DFT results

In₄Cu₄Pb₅Mg [C2/m, no. 12]; DFT (PBEsol); calculated density: 9.355 g/cm³; nearest-neighbor distance averaged over all atoms: 2.934 Å; a: 6.553 Å; lattice constant b: 6.362 Å; lattice parameter c: 15.19 Å; cell angle beta (conventional cell): 96.21 degrees